Simulation summary

Calculations on butylphosphonic acid adsorbed on methyl-functionalized amorphous SiO2 (model of SiOCH) with 2.8 Si-CH3/nm² and 1.4 OH/nm² (in-plane cell area 1.45 nm², pressure of the gas 10 Pa) with transition-state theory on optB88-vdW//r²SCAN+rVV10 (remark: not checked against measurements; one patch of a glass that a learned potential made; the slab may have a lower form) yield a lg θ_eq for molecular adsorption at 250 °C, with no reactions considered of -2.3.

Calculations on bis(cyclopentadienyl)dihydridomolybdenum adsorbed on β-Si3N4(0001) with 6.0 × 10¹⁴ cm⁻² OH and 6.0 × 10¹⁴ cm⁻² NH (in-plane cell area 1.50 nm², pressure of the gas 10 Pa) with transition-state theory on optB88-vdW//r²SCAN+rVV10 (remark: not checked against measurements; the slab has a lower form) yield a lg θ_eq for molecular adsorption at 250 °C, with no reactions considered of -5.1.

With transition-state theory on ωB97M-V//r²SCAN+rVV10, we obtain for bis(ethylcyclopentadienyl)ruthenium adsorbed on a full inhibitor layer of 3-hexyne (bound by hexyne + H* → C6H11*; 2.5 per nm²) on a-HfO2 with an OH site density of 6.7 sites/nm² (in-plane cell area 1.19 nm², pressure of the gas 10 Pa) (remark: not checked against measurements; one patch of a glass that a learned potential made; with estimated vibrations) a lg θ_eq for molecular adsorption at 250 °C, with no reactions considered of -6.6.

With transition-state theory on optB88-vdW//r²SCAN+rVV10, we obtain for butanethiol adsorbed on bare Ru(0001) (1.01 nm² cell, gas at 10 Pa) (remark: not checked against measurements) a lg θ_eq for molecular adsorption at 250 °C, with no reactions considered of 0.0.

With transition-state theory on optB88-vdW//r²SCAN+rVV10, we obtain for tricarbonyl(trimethylenemethane)ruthenium adsorbed on a full inhibitor layer of 3-hexyne (bound by hexyne → C6H9* + ½ H2; 3.4 per nm²), less one molecule per cell, on bare tungsten(110) (in-plane cell area 1.48 nm², pressure of the gas 10 Pa) (remark: not checked against measurements; with estimated vibrations) a lg θ_eq for molecular adsorption at 250 °C, with no reactions considered of -5.9.

Calculations on MoO2Cl2 adsorbed on a full inhibitor layer of hexamethyldisilazane (bound by SiMe3(NHSiMe3) + H* → SiC3H9* + SiC3H11N; 2.7 per nm²) on a-Al2O3 with an OH site density of 7.2 sites/nm² (in-plane cell area 1.11 nm², pressure of the gas 10 Pa) with transition-state theory on ωB97M-V//r²SCAN+rVV10 (remark: not checked against measurements; one patch of a glass that a learned potential made; the slab has a lower form; with estimated vibrations) yield a lg θ_eq for molecular adsorption at 400 °C, with no reactions considered of -9.6.

Calculations on tricarbonyl(trimethylenemethane)ruthenium adsorbed on a full inhibitor layer of trichloro(propyl)silane (bound by Si(nPr)Cl3 → SiC3H7Cl2* + Cl*; 1.7 per nm²) on pristine (100) surface of TiN (in-plane cell area 1.78 nm², pressure of the gas 10 Pa) with transition-state theory on r²SCAN+rVV10 (remark: not checked against measurements; with estimated vibrations) yield a lg θ_eq for molecular adsorption at 250 °C, with no reactions considered of -4.0.